Calculated properties

At the HSE level, the point defect $\mathrm{Ta_{i}}$ in α-alumina (defect charge 0, electron spin 1/2, point symmetry ~C1) shows a total aluminum spin population of 0.07 electrons, a total oxygen spin population of 0.26 electrons and a total tantalum spin population of 0.67 electrons.

According to r2SCAN on HSE06 geometries, S on N's site next to Zr on Al's site in wurtzite AlN [P63mc] (charge 0, spin 1, about C3v symmetry) has a total aluminum spin population of 0.42 electrons, a total nitrogen spin population of 0.41 electrons, a total sulfur spin population of 0.14 electrons and a total zirconium spin population of 1.03 electrons.